monoclinic MgZn4SSe4 in #8, tellurium replacing selenium (site 3 of 4), on 1 of 12 sublattice sites; GGA-PBE (remark: doubtful); energy of substitution 1.06 eV
InBiPBr, sulfur replacing bromine in a sheet, +2% in-plane biaxial strain, 25% S doping; revTPSS (remark: doubtful); work function 5.21 eV
hexagonal MnSb in #194, chromium replacing manganese, on 1 of 16 sublattice sites; GGA-PBEsol; lattice constant a 3.987 Å; unit-cell edge length c 5.457 Å; doped-site bond distance d_avg, averaged over the 8 nearest neighbours 2.695 Å; lattice volume change on a per-atom basis -0.263 %
cubic BaSrTi2O6 in #225; LDA (remark: doubtful: it includes the strain energy of another functional's geometry); formation energy -3.55 eV atom⁻¹
tetragonal SnSiGe2 in #115; GGA-PBEsol; atomic volume 24.7 Å³ per atom
MoSeTe in R3m; PBE+D3(BJ); mh* (harmonic average over directions) 1.061 m₀; modulus of rigidity (Hill average) 38.03 GPa; VRH-averaged elastic modulus E 92.43 GPa; C11 159.5 GPa; C12 37.01 GPa
gamma-TiCu in P4/nmm, (001) surface, 11.7 Å film; LDA; E_surf 3.11 J/m²
AlN, slab cut parallel to the (0001) plane, thickness ≈ 15 Å, In substituted for the outermost Al; GGA-PBE; ionization potential (IP) 2.61 eV
Mo3S4Te2 in Cm, sheet, 1 layer; GGA-PBE (remark: doubtful); EA 3.33 eV
trigonal ZrSSe in #156, free-standing 2D crystal, 4 monolayers; LDA (remark: doubtful); ionization potential (IP) 5.99 eV
Cd2HgS3 in P3m1, Se substituting for S (site 3 of 6), 1 in 18; GGA-PBEsol; lattice constant a 4.150 Å; unit-cell edge length c 20.30 Å; doped-site bond distance d_avg, averaged over the 4 nearest neighbours 2.625 Å; lattice volume change on a per-atom basis 0.747 %
orthorhombic TaW2 in #69, (001) surface plane, 13.5 Å slab; GGA-PBE; work function 4.90 eV
rhombohedral InGa2Al2N5 in #160, neutral nitrogen vacancy (site 3 of 5), 30-atom supercell; GGA-PBEsol (remark: doubtful); net spin magnetic moment per cell 0.125 μB; largest local spin magnetic moment μ_spin 0.015 μB
rhombohedral Cs3RbLi2In2Cl12 in #160; PBEsol+D3(BJ) (remark: doubtful: it includes the strain energy of another functional's geometry); E_mix (ref. Cs2LiInCl6 and Rb2LiInCl6, both R-3m) 0.685 meV per atom
trigonal WSeTe in #164, free-standing 2D crystal, 4 monolayers; SCAN; calculated band gap 0.74 eV
tetragonal Ca2Au2Pb in #127, (100) surface plane, 11.7 Å slab; LDA; work function 3.17 eV
WMoS2Se2 in P-6m2, neutral S interstitial, 24-atom cell, from the pure elements; PBE+D3(BJ); formation energy 2.93 eV
orthorhombic TaNbP2 in #44; GGA-PBEsol; lattice constant a 3.310 Å; lattice parameter b 3.320 Å; unit-cell edge length c 11.27 Å
TlGaSSe, neutral selenium vacancy in a sheet, 36-site supercell, all Δμ = 0 relative to the elemental phases; PET-MAD-S 1.6 (machine-learned potential); formation energy 0.80 eV
tetragonal scheelite BiVO4, (001) surface plane, 5.8 Å slab; GGA-PBE; calculated band gap 2.64 eV
Sc2GaAlN4 in P3m1, neutral N vacancy (next to 1 Al and 3 Sc), 32-atom cell; HSEsol; calculated maximum bandgap in the neighbourhood of the Fermi energy 1.577 eV; calculated energy separation between the highest filled and lowest empty states 0.642 eV; net spin magnetic moment per cell 1 μB; largest local spin magnetic moment μ_spin 0.124 μB
orthorhombic CoWMo2Si8 in #71; GGA-PBEsol; mean interatomic distance between cobalt and its 10 nearest neighbouring atoms 2.549 Å
CuAlTe2 in I-42d, (110) surface, 8.5 Å film; GGA-PBEsol; E_surf 0.41 J/m²
Bi2S3, free-standing 2D crystal; PBE+D3(BJ); ionization potential (IP) 6.44 eV